Simulation summary

We ran r2SCAN meta-GGA on a Zn atom (neighbours O at 1.89, 1.98 and 2.00 Å; nearest metal Ga at 2.78 Å; 2.04 Å from the defect) at an O vacancy (charge +1; the missing O was bonded to 1 Ga and 2 Zn; nearest metals Ga at 1.5 Å, Zn at 2.0 Å, Zn at 2.0 Å, Ga at 2.9 Å and Ga at 3.0 Å) in melt-quenched amorphous InGaZnO4 (quench rate 3 K/ps) (remark: not checked against measurements; a learned potential made the glass; the isotropic part lacks core polarization; this form is never the stable one in HSE06) and found that its isotropic ⁶⁷Zn hyperfine coupling is 80.0 MHz, its principal ⁶⁷Zn hyperfine value (smallest in size) is 72.0 MHz, its principal ⁶⁷Zn hyperfine value (middle in size) is 74.0 MHz and its principal ⁶⁷Zn hyperfine value (largest in size) is 94.0 MHz. When a Zn atom (neighbours O at 1.91, 1.92 and 1.95 Å; nearest metal Zn at 2.89 Å; 1.85 Å from the defect) at an O vacancy (charge +1; the missing O was bonded to 1 Ga and 2 Zn; nearest metals Ga at 1.7 Å, Zn at 1.9 Å, Zn at 2.0 Å, Ga at 3.1 Å and Zn at 3.2 Å) in amorphous gallium-zinc oxide (1:5 Ga:Zn) is calculated with r2SCAN meta-GGA (remark: not checked against measurements; a learned potential made the glass; the isotropic part lacks core polarization; this form is never the stable one in HSE06), the isotropic ⁶⁷Zn hyperfine coupling is 32.6 MHz, the principal ⁶⁷Zn hyperfine value (smallest in size) is 26.2 MHz, the principal ⁶⁷Zn hyperfine value (middle in size) is 27.9 MHz and the principal ⁶⁷Zn hyperfine value (largest in size) is 43.6 MHz. We ran r2SCAN meta-GGA on a Zn atom (neighbours O at 1.84, 1.90 and 1.98 Å; nearest metal Ga at 2.68 Å; 2.21 Å from the defect) at an O vacancy (charge +1; the missing O was bonded to 2 Ga and 2 Zn; nearest metals Ga at 1.8 Å, Zn at 2.2 Å, Zn at 2.4 Å, Ga at 3.0 Å and Zn at 3.1 Å) in a-In–Ga–Zn–O with cation ratio In:Ga:Zn = 1:3:6 (remark: not checked against measurements; a learned potential made the glass; it may ionize in a larger cell; the isotropic part lacks core polarization; this form is never the stable one in HSE06) and found that its isotropic ⁶⁷Zn hyperfine coupling is 18.8 MHz, its principal ⁶⁷Zn hyperfine value (smallest in size) is 13.0 MHz, its principal ⁶⁷Zn hyperfine value (middle in size) is 15.0 MHz and its principal ⁶⁷Zn hyperfine value (largest in size) is 28.2 MHz.